{"formula": "cyclohexa-1,3-diene on the Ru(10-15) surface", "case": "1.35 nm² cell, chd: 1,3-cyclohexadiene", "xc": "optB88-vdW//rev-vdW-DF2", "remark": "not checked against measurements; a forced packing, past saturation", "adsorption energy per adsorbate averaged over the adlayer, 3.7 per square nanometre, negative if bound [eV]": -1.67}